DFT-r2SCAN predicts that AlBe2Au2Cu2Ir2 (I4/mmm, tetragonal) has a volume of 12.8 Å3/atom.
DFT-r2SCAN gives Ti4Ga2O9 (C2/c, monoclinic) a calculated density of 4.20 g/cc, an energy above the convex hull of competing phases of 65 meV/atom and a cohesive energy (E_coh) of 6.16 eV per atom.
DFT-r2SCAN predicts that TiNiTe2 (P3m1, trigonal) has a ΔHf of -0.75 eV per atom.
r2SCAN+rVV10, against HSE06's band edges gives a sulfur substitutional on chlorine in Mg2GeSeBrCl3 (P-3m1, trigonal) a depth of the impurity acceptor level above the top of the valence band of 0.68 eV and an energy separation between the deepest defect level and the nearest band edge of 0.68 eV.